r2SCAN+rVV10 run on Ga₂Te₂Se in Cc, no. 9 finished: rms vibrational amplitude of Ga in the a direction at 298 K = 0.117 Å, root mean square displacement (RMSD) of Ga along the crystallographic b axis at 298 K = 0.120 Å, rms thermal displacement of Ga atoms parallel to c at 298 K = 0.111 Å, rms vibrational amplitude of Te in the a direction at 298 K = 0.128 Å, root mean square displacement (RMSD) of Te along the crystallographic b axis at 298 K = 0.120 Å, rms thermal displacement of Te atoms parallel to c at 298 K = 0.136 Å
r2SCAN with HSE06 band edges run on K₃CO₃F in R3̄c, no. 167, interstitial K, optimal growth conditions for forming the defect (remark: further charges may be stable) finished: energy of defect formation with the Fermi level at the gap centre = 0.73 eV
DFT (r2SCAN) run on Al₁₂FeCr in Amm2, no. 38 finished: Weiss temperature θW = -182 K, bandwidth of the spin-wave dispersion = 199 meV
DFT (r2SCAN) run on AuMgBa₂ in P4/mmm, no. 123 finished: EFG tensor eigenvalue Vzz for Au = -7.26 ×10²¹ V/m²